We ran DFT-HSE06 on CH3LaO7S [P43] and found that its calculated minimum vertical gap between the valence and conduction bands is 6.50 eV and its calculated band gap including spin-orbit coupling is 6.50 eV.
We ran DFT-HSE06 on Ba3SrBiO6 [R-3] and found that its calculated minimum vertical gap between the valence and conduction bands is 1.77 eV, its calculated band gap including spin-orbit coupling is 1.43 eV and its calculated smallest direct gap including spin–orbit coupling (SOC) is 1.77 eV.
We ran DFT-HSE06 on C8H7ClO2S [P21/c] and found that its calculated minimum vertical gap between the valence and conduction bands is 3.99 eV and its calculated band gap including spin-orbit coupling is 3.97 eV.
When BNH3F3 [Pbca] is calculated with DFT-HSE06, the calculated minimum vertical gap between the valence and conduction bands is 10.09 eV and the calculated band gap including spin-orbit coupling is 10.09 eV.
We ran DFT-r2SCAN on K6H2ClF3 [C2/m] and found that its calculated minimum vertical gap between the valence and conduction bands is 4.35 eV.
We ran DFT-HSE06 on YHI2 [R3m] and found that its calculated minimum vertical gap between the valence and conduction bands is 3.92 eV, its calculated band gap including spin-orbit coupling is 3.44 eV and its calculated smallest direct gap including spin–orbit coupling (SOC) is 3.75 eV.
We ran DFT-HSE06 on spinel cobalt manganite and found that its calculated minimum vertical gap between the valence and conduction bands is 2.72 eV.
When Rb3PbNi2F9 [P-3m1] is calculated with r2SCAN+U, the calculated minimum vertical gap between the valence and conduction bands is 4.61 eV and the calculated band gap including spin-orbit coupling is 4.26 eV.
When Cs6WP4 [P63mc] is calculated with DFT-HSE06, the calculated minimum vertical gap between the valence and conduction bands is 1.24 eV, the calculated band gap including spin-orbit coupling is 1.08 eV and the calculated smallest direct gap including spin–orbit coupling (SOC) is 1.23 eV.
When AgCO2N6 [P2/c] is calculated with DFT-HSE06, the calculated minimum vertical gap between the valence and conduction bands is 3.59 eV and the calculated band gap including spin-orbit coupling is 3.48 eV.
When Rb3CaMn2Cl9 [P-3m1] is calculated with DFT-HSE06, the calculated minimum vertical gap between the valence and conduction bands is 5.80 eV.
We ran DFT-HSE06 on LiSb(BO3)2 [P21/c] and found that its calculated minimum vertical gap between the valence and conduction bands is 5.55 eV, its calculated band gap including spin-orbit coupling is 5.49 eV and its calculated smallest direct gap including spin–orbit coupling (SOC) is 5.56 eV.
We ran DFT-HSE06 on CsMnHP3O10 [C2] and found that its calculated minimum vertical gap between the valence and conduction bands is 3.21 eV.
When KLuGeS4 [P21] is calculated with DFT-HSE06, the calculated minimum vertical gap between the valence and conduction bands is 3.57 eV and the calculated band gap including spin-orbit coupling is 3.51 eV.
When NaCuNiF6 [P-31c] is calculated with DFT-HSE06, the calculated minimum vertical gap between the valence and conduction bands is 2.62 eV.
We ran DFT-HSE06 on FeTaMoO6 [P42nm] and found that its calculated minimum vertical gap between the valence and conduction bands is 1.39 eV.
When ZnCr2SnO6 [R3] is calculated with DFT-HSE06, the calculated minimum vertical gap between the valence and conduction bands is 4.14 eV and the calculated band gap including spin-orbit coupling is 3.97 eV.
When Rb6HCl2F3 [C2/m] is calculated with DFT-HSE06, the calculated minimum vertical gap between the valence and conduction bands is 5.08 eV and the calculated band gap including spin-orbit coupling is 4.73 eV.
We ran DFT-HSE06 on RbBa2NpO5 [Immm] and found that its calculated minimum vertical gap between the valence and conduction bands is 3.01 eV.
When Cu2ZnSiTeS3 [Cm] is calculated with DFT-HSE06, the calculated minimum vertical gap between the valence and conduction bands is 1.90 eV, the calculated band gap including spin-orbit coupling is 1.84 eV and the calculated smallest direct gap including spin–orbit coupling (SOC) is 1.88 eV.
When NaFe2Cl6 [C2] is calculated with DFT-HSE06, the calculated minimum vertical gap between the valence and conduction bands is 1.89 eV.
When C20H15OPS2 [P-1] is calculated with DFT-HSE06, the calculated minimum vertical gap between the valence and conduction bands is 2.93 eV and the calculated band gap including spin-orbit coupling is 2.93 eV.
We ran r2SCAN+U on Ba2ScMoO6 [I4/mmm] and found that its calculated minimum vertical gap between the valence and conduction bands is 0.71 eV.
We ran DFT-HSE06 on FrAmSe2 [R-3m] and found that its calculated minimum vertical gap between the valence and conduction bands is 1.54 eV.